Computed values

[DD-RSH-CAM] zinc-blende GaSb [F-43m], Ir on Ga's site (remark: an unsure finite-size correction): FWHM at 300 K of the luminescence from hole capture by a centre of charge -1 = 0.21 eV
[DFT-HSE06] cubic SrTiO3, Rh substitutional on Ti: emission FWHM at 300 K for electron capture in charge state 0 = 0.67 eV
[DD-RSH-CAM] rhombohedral BaTiO3, vanadium substitutional on Ti (remark: this method missed its lab check on levels): FWHM at 300 K of the luminescence from hole capture by a centre of charge -1 = 0.81 eV
[DFT-HSE06] YAG (Y3Al5O12), Ag substitutional on Y: emission FWHM at 300 K for electron capture in charge state -1 = 0.71 eV
[DD-RSH-CAM] tetragonal InAlP2 [P-4m2], Nb substitutional on In: emission FWHM at 300 K for electron capture in charge state +1 = 0.23 eV
[DD-RSH-CAM] monoclinic ScAl7N8 [Cm], Li substitutional on Al, ordered alloy, Wyckoff position 2a, coordinated by 4 N at an average distance of 1.91 Å (remark: a lower state may be missing): emission FWHM at 300 K for electron capture in charge state -1 = 0.60 eV
[DD-RSH-CAM] cubic MgZn7Se8 [F-43m], Pb substitutional on Mg, chemically ordered alloy: emission FWHM at 300 K for electron capture in charge state +1 = 0.33 eV
[DFT-HSE06] HfZrO4 [P2_1], K substitutional on Zr, chemically ordered alloy (remark: a charge may not be stable): emission FWHM at 300 K for electron capture in charge state -2 = 0.83 eV
[DFT-HSE06] MgZnSe2 [P-4m2], Ni on Zn's site, an ordered alloy (remark: this method missed its lab check on levels): FWHM at 300 K of the luminescence from hole capture by a centre of charge -1 = 0.28 eV
[DD-RSH-CAM] cubic Ga3AlP4 [P-43m], Bi substitutional on Ga, chemically ordered alloy: FWHM at 300 K of the luminescence from hole capture by a centre of charge 0 = 0.22 eV
[DD-RSH-CAM] tetragonal PbTiO3, interstitial K atom (remark: a lower state may be missing; this method missed its lab check on levels): FWHM at 300 K of the luminescence from hole capture by a centre of charge 0 = 0.66 eV
[DD-RSH-CAM] cubic AlSb [F-43m], Ir substitutional on Al: FWHM at 300 K of the luminescence from hole capture by a centre of charge -1 = 0.23 eV